## calcium scandium palladium germanide (Ca2ScPd4Ge3) (P-4m2)
hybrid DFT (HSE06) results
remark: without LO-TO splitting
highest zone-center phonon: 246 cm-1

## potassium scandium telluride (KScTe2) (R-3m)
AM05 results
remark: without LO-TO splitting
highest zone-center phonon: 234 cm-1